RPBE run on trigonal NbTaN (P3m1) finished: formation enthalpy = -0.7 eV/atom
DFT-LDA run on trigonal MoHfC (P3m1) finished: formation enthalpy = -0.5 eV/atom
PET-OMat-S (machine-learned potential) run on YAuGe (P63mc) finished: formation enthalpy = -0.9 eV/atom
r2SCAN meta-GGA run on hexagonal Pt5Ca (P6/mmm) finished: formation enthalpy = -0.6 eV/atom
PET-MAD-S 1.6 (machine-learned potential) run on tetragonal thallium indium telluride (I4/mcm) finished: formation enthalpy = -0.5 eV/atom
DFT (PBEsol) run on tetragonal NbHf2C2N (I4mm) finished: formation enthalpy = -1.2 eV/atom
DFT (PBE) run on 211 MAX phase AlNb2C finished: formation enthalpy = -0.6 eV/atom
DFT-LDA run on 3R-calcium disilicide finished: formation enthalpy = -0.4 eV/atom; vs observed: CaSi2 (C12, R-3m): formation enthalpy = -151 kJ/mol (298 K)
DFT-LDA run on tetragonal Al3InP4 (I-42m) finished: formation enthalpy = -0.5 eV/atom
DFT (PBEsol) run on tetragonal GaScN2 (P-4m2) finished: formation enthalpy = -1.1 eV/atom
DFT (PBEsol) run on Heusler AlPd2Ti (Fm-3m) finished: formation enthalpy = -0.8 eV/atom
r2SCAN+D3(BJ) run on cubic K4BrF3 (Pm-3m) (remark: doubtful: it includes the strain energy of another functional's geometry) finished: formation enthalpy = -2.6 eV/atom
DFT (PBEsol) run on trigonal InGaP2 (P3m1) finished: formation enthalpy = -0.3 eV/atom
DFT (PBEsol) run on rhombohedral SnPtO2 (R-3m) finished: formation enthalpy = -0.7 eV/atom
DFT-LDA run on tetragonal HfNb2CN2 (I4/mmm) finished: formation enthalpy = -1.3 eV/atom
DFT (PBE) run on rhombohedral magnesium metasilicate (MgSiO3) (R-3c) finished: formation enthalpy = -2.5 eV/atom; vs observed: MgSiO3 (enstatite, Pbca): formation enthalpy = -1548.9 kJ/mol (298 K)
DFT-LDA run on rhombohedral RuWN (R3m) finished: formation enthalpy = -0.3 eV/atom
DFT (PBE) run on cubic PtWGe2 (Fm-3m) finished: formation enthalpy = 0.2 eV/atom
DFT (PBE) run on tetragonal TaTiCN (P4/mmm) finished: formation enthalpy = -1.1 eV/atom
DFT (PBEsol) run on tetragonal Zn2MgO3 (I4/mmm) finished: formation enthalpy = -1.8 eV/atom
rev-vdW-DF2 run on rhombohedral Al2SeS (R3m) finished: formation enthalpy = -0.9 eV/atom
DFT (PBEsol) run on cubic Ni2AlBe (Fm-3m) finished: formation enthalpy = -0.5 eV/atom
r2SCAN meta-GGA run on TiNb2CN2 (P-6m2) finished: formation enthalpy = -1.1 eV/atom
PET-OMat-S (machine-learned potential) run on hexagonal Pt2AgTi (P-6m2) finished: formation enthalpy = -0.4 eV/atom